- cyclo[CH(SiI)CHCHCHCH] adsorbed on Si-terminated MnP-type RhSi(011) (axes b < a < c): rev-vdW-DF2 shortest I-Rh distance (adsorbate I, surface Rh) 2.89 Å, shortest Si-Rh distance (adsorbate Si, surface Rh) 2.31 Å, shortest C-Si distance (adsorbate C, surface Si) 1.94 Å, shortest C-Rh distance (adsorbate C, surface Rh) 2.49 Å, iodine–silicon bond length in the adsorbate 2.67 Å, silicon–carbon bond length in the adsorbate 1.94 Å